Task: estimate the SevenNet-l3i5 (machine-learned potential) result for Hf2Ge (I4/mcm).
Answer: E_form -0.66 eV/atom

Q: What does DFT-PBEsol give for ordered ZnS0.25Te0.75 (Cm)?
A: The E_form is -0.47 eV/atom.

Task: estimate the DFT-HSE06 result for Al2ScY3N6 (C2/m).
Answer: E_form -1.47 eV/atom

Task: estimate the DFT-r2SCAN result for Ca2WO3F4 (Cc) (remark: doubtful: it includes the strain energy of another functional's geometry).
Answer: E_form -3.33 eV/atom